Calculated properties

Within PET-MAD-S 1.6 (machine-learned potential), Ta2ZrMoP4 (P3m1) is found to have a lowest optical phonon at the zone centre (negative if imaginary) of 98.33 cm⁻¹.
Ag1 F6 Te1 (Fm3̄m) (+1.6% biaxial strain in the (111) plane) was studied in HSE06, where its volume equals 21 Å³ per atom.